Computed values

Formula, Space group, Case, Functional, Remark, Result
a free-standing (0001) film of 7 cation layers cut from wurtzite (P63mc) ZnO, -, "2×2 cell, with 2 × (OH⁻ added on the positive face and H⁺ added on the negative face), doped with 1 Ga for Zn and 1 N for O per 36 Å² cell, dopants in the outermost cation layer at the polarization's positive face", r2SCAN+rVV10, not checked against measurements; sensitive to the arrangement of H, change on doping in the vacuum-level step (polarization's positive face minus polarization's negative face) 1.07 eV
"SiH2(NEt2)2 adsorbed on Si(100)-(2×1), with one NH2 and one H on each dimer, and every NH2 on the same side of the row", -, "molecular adsorbate, areal density 0.42 nm⁻²", ωB97M-V//r2SCAN+rVV10, not checked against measurements, adsorption energy (negative if bound) -0.76 eV
tetragonal (P42/nmc) ZrO2 with Mg on 6.25% of the cation sites and Ta on 12.5% of the cation sites, -, "stress-free, one quasi-random Zr26Ta4Mg2O64 cell", DFT (PBEsol), not checked against measurements, calculated band gap (counting any defect levels) 3.55 eV
gaseous TaF3(NH2), -, name: amidotrifluorotantalum, binary-encounter-Bethe (BEB) theory on G0W0 levels//ωB97X-D3(BJ), not checked against measurements, total electron-impact ionization cross section at 50 eV 9.16 Å²; total electron-impact ionization cross section at 70 eV 10.3 Å²; total electron-impact ionization cross section at 100 eV 10.7 Å²; total electron-impact ionization cross section at 200 eV 9.35 Å²; total electron-impact ionization cross section at 500 eV 5.96 Å²; total electron-impact ionization cross section at 1000 eV 3.74 Å²
GaN(0001) with 0.75 ML Cl (three per four top-layer Ga atoms), -, "one impact of a neutral 25 eV Kr atom, normally incident, aimed 1.42 Å from Cl at height 1.8 Å and 0.16 Å from Ga at depth 0.1 Å, substrate temperature 0 K, depths relative to the highest substrate atom, negative above it", r2SCAN molecular dynamics, "one trajectory, not a mean", distance from the projectile to its nearest atom (at 66.5 fs) 1.88 Å; distance from the projectile to its nearest atom (at 145.1 fs) 2.86 Å; distance from the projectile to its nearest atom (at 209.7 fs) 2.74 Å; distance from the projectile to its nearest atom (at 285.5 fs) 3.18 Å; distance from the projectile to its nearest atom (at 330.4 fs) 4.16 Å
monoclinic ZrO2, P21/c, "C on O's site next to Ca on Zr's site, charge -1, spin 1/2, on the O site with 3 Zr at a mean 2.09 Å, about C1 symmetry, nucleus: O with 3 Zr at 2.06 to 2.10 Å, 2.77 Å from the atom with the most spin", hybrid DFT (HSE06), -, isotropic ¹⁷O hyperfine coupling a -12.8 MHz; axial ¹⁷O hyperfine coupling b (A∥ = a + 2b) -4.40 MHz; quadrupole coupling eQVzz/h of ¹⁷O -0.83 MHz; field-gradient asymmetry η 0.77; net spin on the atom (in its Voronoi cell) 0.029 electrons; net s spin on the atom (in its PAW sphere) 0.002 electrons
amorphous gallium-zinc oxide (1:5 Ga:Zn), -, "Zn atom (bonded to 5 O at 1.98 to 2.30 Å), no defects, quench #3", HSE06 on r2SCAN geometries, "such values missed their lab check; a learned potential made the glass; the sign means little, as η is near 1", quadrupole coupling C_Q of ⁶⁷Zn -12.8 MHz
Al vacancy near the SiO2/polar-Al0.25Ga0.75N interfaces, -, "Al0.25Ga0.75N (000-1) N-face against SiO2, interface 2, 3.9 Å into Al0.25Ga0.75N, site bonded to 4 N", hybrid DFT (HSE06), one site in one model; a metastable level; the defect moves or rebonds away from this site; not converged with the cell's size; a broken-symmetry spin state; this method missed its lab check; includes rebonding, vertical level above valence band of Al0.25Ga0.75N (charge +2 to +1) 2.92 eV; relaxation energy after the vertical transition (charge +2 to +1) 1.76 eV; mass-weighted displacement ΔQ between the charge states (+2/+1) 12.6 amu^½ Å